First-principles data

Task: estimate the DFT-LDA result for Pt2SeS3 (space group P-3m1).
Answer: calculated band gap 0.25 eV

Task: estimate the r²SCAN+rVV10 result for a beryllium-on-tin substitution in herzenbergite (SnS) (1 out of 16).
Answer: substitution energy -0.37 eV

Task: estimate the HSE06 hybrid DFT result for the (110) surface of Ir4Rh5Ni (space group P4/mmm) (7.6 Å film).
Answer: magnetic moment 0.68 μB per atom

Q: What does r2SCAN meta-GGA give for a cadmium-on-gallium substitution (site 1 of 2) in Ga3Cu11 (space group Pm, No. 6) (1 out of 6)?
A: The substitution energy is 0.75 eV.